Calculated properties

[DFT-r2SCAN] ZrNi6Al6 (Immm, orthorhombic): Zr 4d PDOS per atom integrated over occupied states = 3.3, DOS-weighted average of E − EF over occupied Zr 4d states = -2.47 eV, Ni 3d PDOS per atom integrated over occupied states = 8.9, DOS-weighted average of E − EF over occupied Ni 3d states = -2.28 eV, Al 3p PDOS per atom integrated over occupied states = 2.3, DOS-weighted average of E − EF over occupied Al 3p states = -3.90 eV
[r²SCAN+rVV10] Ba7AgBi2O2 (I4/mmm, tetragonal): Ba 5p PDOS per atom integrated over occupied states = 5.9, DOS-weighted average of E − EF over occupied Ba 5p states = -14.55 eV, Ag 4d PDOS per atom integrated over occupied states = 9.9, DOS-weighted average of E − EF over occupied Ag 4d states = -4.47 eV, Bi 6s PDOS per atom integrated over occupied states = 1.8, DOS-weighted average of E − EF over occupied Bi 6s states = -10.60 eV
[DFT-r2SCAN] Cs2Rb3F6 (C2/m, monoclinic): ΔEf = -2.6 eV atom⁻¹
[DFT-r2SCAN] La5Pd2O12 (C2/m, monoclinic): d ln μ/d ln V of the magnetic moment μ = 0.21, bulk modulus = 134 GPa